Simulation summary

Calculations on LaAl0.5Sc0.5O3/Sr0.5Ca0.5HfO3, (001) orientation, at the in-plane lattice constant of Sr0.5Ca0.5HfO3 with a dielectric-dependent hybrid with spin–orbit coupling yield a valence band lineup (LaAl0.5Sc0.5O3 measured from Sr0.5Ca0.5HfO3) of 0.436 eV, a theoretical bandgap of LaAl0.5Sc0.5O3 of 6.202 eV and a theoretical bandgap of Sr0.5Ca0.5HfO3 of 6.492 eV.

With a dielectric-dependent hybrid with spin–orbit coupling, we obtain for β-AlGaO3/β-Al0.75Ga1.25O3 on β-Ga2O3(−201) (remark: this method failed a lab check: barrier for holes) a valence band lineup (β-AlGaO3 measured from β-Al0.75Ga1.25O3) of -0.062 eV.

With HSE06 with spin–orbit coupling, we obtain for AlN/AlGaN (81.25% Al), (0001) orientation, at the in-plane lattice constant of Al0.1875Ga0.8125N (remark: this method failed a lab check: barrier for holes) a valence band lineup (AlN measured from Al0.8125Ga0.1875N) of -0.058 eV.

Calculations on GaPSb (37.5% Sb)/GeSn (3.125% Sn), (110) orientation, at the in-plane lattice constant of Ge with HSE06 with spin–orbit coupling yield a valence band lineup (GaP0.625Sb0.375 measured from Ge0.96875Sn0.03125) of -0.389 eV and a theoretical bandgap of Ge0.96875Sn0.03125 of 0.579 eV.

Calculations on Ba0.5Sr0.5ZrO3/BaSn0.25Ti0.75O3, (001) orientation, at the in-plane lattice constant of PbZr0.5Sn0.5O3 with a dielectric-dependent hybrid with spin–orbit coupling yield a valence band lineup (Ba0.5Sr0.5ZrO3 measured from BaSn0.25Ti0.75O3) of -0.557 eV, a theoretical bandgap of Ba0.5Sr0.5ZrO3 of 5.530 eV and a theoretical bandgap of BaSn0.25Ti0.75O3 of 3.373 eV.

Calculations on AlGaAs (93.75% Al)/MgSe, (110) orientation, at the in-plane lattice constant of GaAs0.6875Sb0.3125 with HSE06 with spin–orbit coupling yield a valence band lineup (Al0.9375Ga0.0625As measured from MgSe) of 1.590 eV, a theoretical bandgap of Al0.9375Ga0.0625As of 1.885 eV and a theoretical bandgap of MgSe of 3.512 eV.

Calculations on SrSnO3/KTa0.25Nb0.75O3, (001) orientation, at the in-plane lattice constant of SrSnO3 with a dielectric-dependent hybrid with spin–orbit coupling yield a valence band lineup (SrSnO3 measured from KTa0.25Nb0.75O3) of -0.695 eV, a theoretical bandgap of SrSnO3 of 4.281 eV and a theoretical bandgap of KTa0.25Nb0.75O3 of 2.920 eV.

With a dielectric-dependent hybrid with spin–orbit coupling, we obtain for KTa0.5Nb0.5O3/PbSnO3 on KTa0.5Nb0.5O3(001) a valence band lineup (KTa0.5Nb0.5O3 measured from PbSnO3) of -0.483 eV, a theoretical bandgap of KTa0.5Nb0.5O3 of 3.288 eV and a theoretical bandgap of PbSnO3 of 3.181 eV.

With a dielectric-dependent hybrid with spin–orbit coupling, we obtain for SrZr0.5Sn0.5O3/KTaO3, (001) orientation, at the in-plane lattice constant of SrZr0.5Sn0.5O3 a valence band lineup (SrZr0.5Sn0.5O3 measured from KTaO3) of -0.666 eV, a theoretical bandgap of SrZr0.5Sn0.5O3 of 6.703 eV and a theoretical bandgap of KTaO3 of 3.592 eV.

Calculations on La0.5Y0.5InO3/PbHf0.75Ti0.25O3 on La0.5Y0.5InO3(001) with a dielectric-dependent hybrid with spin–orbit coupling yield a valence band lineup (La0.5Y0.5InO3 measured from PbHf0.75Ti0.25O3) of -0.600 eV, a theoretical bandgap of La0.5Y0.5InO3 of 4.759 eV and a theoretical bandgap of PbHf0.75Ti0.25O3 of 3.253 eV.

With a dielectric-dependent hybrid with spin–orbit coupling, we obtain for LaSc0.5Lu0.5O3/SrSnO3 on SrSnO3(001) a valence band lineup (LaSc0.5Lu0.5O3 measured from SrSnO3) of 0.857 eV, a theoretical bandgap of LaSc0.5Lu0.5O3 of 6.331 eV and a theoretical bandgap of SrSnO3 of 4.281 eV.

Calculations on LaGaO3/LaAl0.5Ga0.5O3, (001) orientation, at the in-plane lattice constant of SrTiO3 with a dielectric-dependent hybrid with spin–orbit coupling yield a valence band lineup (LaGaO3 measured from LaAl0.5Ga0.5O3) of -0.085 eV, a theoretical bandgap of LaGaO3 of 5.777 eV and a theoretical bandgap of LaAl0.5Ga0.5O3 of 5.631 eV.

With HSE06 with spin–orbit coupling, we obtain for AlGaN (18.75% Al)/In0.0625Al0.3125Ga0.625N, (0001) orientation, at the in-plane lattice constant of GaN (remark: this method failed a lab check: barrier for holes) a valence band lineup (Al0.1875Ga0.8125N measured from In0.0625Al0.3125Ga0.625N) of -0.078 eV.

Calculations on InP/MgS0.625Se0.375 on InP(110) with HSE06 with spin–orbit coupling yield a valence band lineup (InP measured from MgS0.625Se0.375) of 1.447 eV, a theoretical bandgap of InP of 1.384 eV and a theoretical bandgap of MgS0.625Se0.375 of 3.582 eV.

Calculations on KTa0.5Nb0.5O3/BaTiO3, (001) orientation, at the in-plane lattice constant of La0.5Bi0.5ScO3 with a dielectric-dependent hybrid with spin–orbit coupling yield a valence band lineup (KTa0.5Nb0.5O3 measured from BaTiO3) of -0.188 eV, a theoretical bandgap of KTa0.5Nb0.5O3 of 3.199 eV and a theoretical bandgap of BaTiO3 of 3.119 eV.

With HSE06 with spin–orbit coupling, we obtain for In0.125Ga0.875N/Al0.4375Ga0.5625N on GaN(0001) (remark: this method failed a lab check: barrier for holes) a valence band lineup (In0.125Ga0.875N measured from Al0.4375Ga0.5625N) of 0.415 eV.